{"formula": "amorphous phase of InGaZnO4 (3 K/ps quench)", "case": "O atom (of a hydroxyl; neighbours Zn at 2.13 Å (which has 4 O), In at 2.20 Å (6 O), In at 2.20 Å (5 O); H at 0.980 Å; 0.98 Å from the defect) at an O vacancy holding two H (charge +2; as one H on metal and a hydroxyl; the missing O was bonded to 2 In and 1 Ga; nearest metals Ga at 1.9 Å, In at 2.0 Å, In at 2.3 Å, Ga at 3.3 Å and Zn at 3.6 Å)", "xc": "LAK on r²SCAN geometries", "remark": "such values missed their lab check; a learned potential made the glass", "¹⁷O C_Q [MHz]": -5.84, "asymmetry parameter η of the electric field gradient tensor": 0.40}